Computed values

When Fe₇₇B₁₃Mo₁₀ glass is calculated with DFT (r2SCAN) (remark: a learned potential made the glass), the density is 7.796 g/cm³, the mean coordination is 12.5, the mean bond length is 2.547 Å and the formation energy is 0.117 eV/atom. We ran r2SCAN+rVV10 on amorphous Hf48Zr41Sc11 oxynitride with 15% N (remark: a learned potential made the glass) and found that its density is 7.355 g/cm³, its Young's modulus is 151 GPa, its mean coordination of the cations is 6.20, its mean bond length is 2.124 Å and its formation energy is -3.37 eV/atom. We ran r2SCAN+rVV10 on amorphous Se₅₄Te₃₆Sb₁₀ (remark: a learned potential made the glass) and found that its density is 5.198 g/cm³, its Young's modulus is 18.1 GPa, its mean bond length is 2.628 Å and its formation energy is 0.0401 eV/atom. When amorphous In72Ga12Sn9Zn7 oxide is calculated with r2SCAN+rVV10 (remark: a learned potential made the glass), the density is 6.557 g/cm³, the Young's modulus is 108 GPa, the mean coordination of the cations is 5.37, the mean bond length is 2.111 Å and the formation energy is -1.79 eV/atom. We ran DFT (r2SCAN) on amorphous W50Nb32Ni18 (remark: a learned potential made the glass) and found that its density is 13.72 g/cm³, its mean coordination is 12.6, its mean bond length is 2.859 Å and its formation energy is 0.221 eV/atom. We ran r2SCAN+rVV10 on amorphous Se₅₁Ge₃₀Te₁₉ (remark: a learned potential made the glass) and found that its density is 4.474 g/cm³, its Young's modulus is 14.9 GPa, its mean coordination is 2.61, its mean bond length is 2.452 Å and its formation energy is -0.132 eV/atom. We ran r2SCAN+rVV10 on amorphous Nb₂O₅-TiO₂ (35.1 mol% Nb₂O₅, balance TiO₂) (remark: a learned potential made the glass) and found that its density is 4.234 g/cm³, its Young's modulus is 89.4 GPa, its mean coordination of the cations is 5.61, its mean bond length is 1.946 Å and its formation energy is -3.04 eV/atom. We ran DFT (r2SCAN) on Co₅₅B₂₂Zr₁₈Sc₅ glass (remark: a learned potential made the glass) and found that its density is 7.353 g/cm³, its mean coordination is 11.7, its mean bond length is 2.558 Å and its formation energy is -0.181 eV/atom.